First-principles data

Calculations on rhombohedral Na2PdO2 (R-3m, no. 166) with hybrid DFT (HSE06) yield a calculated bandgap of 0.00 eV.